DFT results

DFT-r2SCAN predicts that orthorhombic MgHgSe2 in Pmn21 has a ρ_calc of 5.71 g/cm³, an E_hull (compound itself excluded from the hull) of 16 meV per atom and a cohesive energy (E_coh) of 2.66 eV per atom. DFT-r2SCAN gives Ag8SiS6 in Pna21 a ρ_calc of 6.05 g/cm³, an E_hull (compound itself excluded from the hull) of -24 meV per atom and a cohesive energy (E_coh) of 3.32 eV per atom. Experiment gives Ag8SiS6 (Pna21) a density of 5.99 g/cm³ (298 K, directly measured, below X-ray density). r2SCAN+U predicts that Ruddlesden-Popper K3Mn2F7 has a ρ_calc of 3.17 g/cm³ and an E_hull (compound itself excluded from the hull) of 0 meV per atom. DFT-r2SCAN predicts that rhombohedral TiV2C2 in R-3m has a ρ_calc of 5.46 g/cm³, an E_hull (compound itself excluded from the hull) of 8 meV per atom, a cohesive energy (E_coh) of 6.59 eV per atom and a D(E_F) of 0.29 per eV per atom. r2SCAN+U gives orthorhombic Cr2O(PO4) in Pnma a ρ_calc of 4.08 g/cm³ and an E_hull (compound itself excluded from the hull) of 38 meV per atom. DFT-r2SCAN gives tetragonal RbLa2Ti2NbO10 in P4mm a ρ_calc of 5.21 g/cm³, an E_hull (compound itself excluded from the hull) of 18 meV per atom and a cohesive energy (E_coh) of 6.64 eV per atom. DFT-r2SCAN gives NaAgAs in Imm2 a ρ_calc of 5.61 g/cm³, an E_hull (compound itself excluded from the hull) of 43 meV per atom, a cohesive energy (E_coh) of 2.57 eV per atom and a D(E_F) of 0.18 per eV per atom. DFT-r2SCAN gives orthorhombic AuSi in Cmcm a ρ_calc of 9.62 g/cm³, an E_hull (compound itself excluded from the hull) of 80 meV per atom, a cohesive energy (E_coh) of 3.98 eV per atom and a D(E_F) of 0.35 per eV per atom. r2SCAN+U predicts that Cu3ZnV4O14 in P1 has a ρ_calc of 3.87 g/cm³ and an E_hull (compound itself excluded from the hull) of 1 meV per atom. DFT-r2SCAN predicts that trigonal SrSiTeO6 in P312 has a ρ_calc of 4.88 g/cm³, an E_hull (compound itself excluded from the hull) of 9 meV per atom and a cohesive energy (E_coh) of 5.17 eV per atom. r2SCAN+rVV10 predicts that inverse perovskite Ti3InN has a ρ_calc of 6.18 g/cm³, an E_hull (compound itself excluded from the hull) of 27 meV per atom, a cohesive energy (E_coh) of 5.45 eV per atom and a D(E_F) of 0.44 per eV per atom. Experimentally, Ti3InN (Pm-3m) has a density of 6.15 g/cm³ (cubic, X-ray density). r2SCAN+rVV10 gives Na2PtC2 in P-3m1 a ρ_calc of 4.97 g/cm³ and a cohesive energy (E_coh) of 4.85 eV per atom. DFT-r2SCAN gives iridarsenite (IrAs2) in P21/c a ρ_calc of 10.73 g/cm³, an E_hull (compound itself excluded from the hull) of -115 meV per atom and a cohesive energy (E_coh) of 4.84 eV per atom. Experiment gives it a density of 10.83 g/cm³ (arsenopyrite, 298 K). DFT-r2SCAN gives orthorhombic Ti4ON in Fdd2 a ρ_calc of 5.04 g/cm³, an E_hull (compound itself excluded from the hull) of 18 meV per atom, a cohesive energy (E_coh) of 6.10 eV per atom and a D(E_F) of 0.48 per eV per atom. DFT-r2SCAN predicts that KC2O2N5 in P-1 has a ρ_calc of 2.11 g/cm³, an E_hull (compound itself excluded from the hull) of 669 meV per atom and a cohesive energy (E_coh) of 4.59 eV per atom. r2SCAN+U gives rhombohedral AlVO3 in R-3 a ρ_calc of 4.48 g/cm³ and an E_hull (compound itself excluded from the hull) of 24 meV per atom. r2SCAN+rVV10 predicts that tetragonal CaLa2Se4 in I-42d has a ρ_calc of 5.75 g/cm³, an E_hull (compound itself excluded from the hull) of 6 meV per atom and a cohesive energy (E_coh) of 5.41 eV per atom. DFT-r2SCAN predicts that cubic CaSmAl4 in F-43m has a ρ_calc of 3.93 g/cm³, an E_hull (compound itself excluded from the hull) of 14 meV per atom and a D(E_F) of 0.56 per eV per atom. r2SCAN+rVV10 gives monoclinic GeTe2 in P21/c a ρ_calc of 5.05 g/cm³, an E_hull (compound itself excluded from the hull) of 29 meV per atom and a cohesive energy (E_coh) of 3.04 eV per atom. r2SCAN+rVV10 gives orthorhombic ScSbS3 in Pnma a ρ_calc of 3.80 g/cm³, an E_hull (compound itself excluded from the hull) of 1 meV per atom and a cohesive energy (E_coh) of 4.51 eV per atom. DFT-r2SCAN predicts that cubic Gd3Ni6Al2 in Im-3m has a ρ_calc of 8.23 g/cm³, an E_hull (compound itself excluded from the hull) of -16 meV per atom, a cohesive energy (E_coh) of 4.77 eV per atom and a D(E_F) of 0.38 per eV per atom. DFT-r2SCAN predicts that hexagonal LaNi5In in P63/mmc has a ρ_calc of 8.75 g/cm³, an E_hull (compound itself excluded from the hull) of 0 meV per atom, a cohesive energy (E_coh) of 4.49 eV per atom and a D(E_F) of 0.80 per eV per atom. r2SCAN+rVV10 predicts that monoclinic SrAl4O7 in C2/c has a ρ_calc of 3.28 g/cm³, an E_hull (compound itself excluded from the hull) of 30 meV per atom and a cohesive energy (E_coh) of 6.42 eV per atom. As measured, SrAl4O7 (β, orthorhombic, Cmme) has a density of 4.84 g/cm³ (single crystal, X-ray density, phase prepared at high pressure). r2SCAN+rVV10 predicts that Pb4Se3S in P4/mmm has a ρ_calc of 8.06 g/cm³, an E_hull (compound itself excluded from the hull) of 7 meV per atom and a cohesive energy (E_coh) of 3.61 eV per atom. DFT-r2SCAN gives tetragonal CuCdAuSiSe4 in I-4 a ρ_calc of 6.28 g/cm³, an E_hull (compound itself excluded from the hull) of 74 meV per atom and a cohesive energy (E_coh) of 3.27 eV per atom. DFT-r2SCAN gives orthorhombic V5P2N in Pbam a ρ_calc of 6.01 g/cm³, an E_hull (compound itself excluded from the hull) of 24 meV per atom, a cohesive energy (E_coh) of 5.34 eV per atom and a D(E_F) of 0.49 per eV per atom. DFT-r2SCAN predicts that trigonal Li4V2F9 in P-3c1 has a ρ_calc of 3.32 g/cm³, an E_hull (compound itself excluded from the hull) of 33 meV per atom and a cohesive energy (E_coh) of 4.73 eV per atom. DFT-r2SCAN predicts that rhombohedral HfNbC2 in R-3m has a ρ_calc of 10.38 g/cm³, an E_hull (compound itself excluded from the hull) of -5 meV per atom, a cohesive energy (E_coh) of 7.90 eV per atom and a D(E_F) of 0.31 per eV per atom. r2SCAN+U predicts that rhombohedral BaNi2(AsO4)2 in R-3 has a ρ_calc of 5.26 g/cm³ and an E_hull (compound itself excluded from the hull) of -30 meV per atom. r2SCAN+U predicts that Tb2NiMnO6 in P21/c has a ρ_calc of 8.03 g/cm³ and an E_hull (compound itself excluded from the hull) of -49 meV per atom. DFT-r2SCAN predicts that ZrRhP in Pnma has a ρ_calc of 8.15 g/cm³, a cohesive energy (E_coh) of 6.23 eV per atom and a D(E_F) of 0.077 per eV per atom. DFT-r2SCAN predicts that monoclinic Ba(O2)3 in C2/c has a ρ_calc of 3.40 g/cm³, an E_hull (compound itself excluded from the hull) of 76 meV per atom and a cohesive energy (E_coh) of 3.56 eV per atom.